{"compound": "CsTc(PO4)2", "space_group": "R-3", "method": "HSE06", "calculated minimum direct band gap [eV]": 1.65}
{"compound": "thallium indium protactinium chloride (TlInPaCl6)", "space_group": "P-31c", "method": "r2SCAN+rVV10", "main component Vzz of the EFG tensor at Cl [×10²¹ V/m²]": -3.44, "asymmetry parameter of the electric field gradient at Cl": 0.63, "Cl quadrupolar coupling magnitude [MHz]": 6.80, "highest Cl NQR frequency [MHz]": 3.62}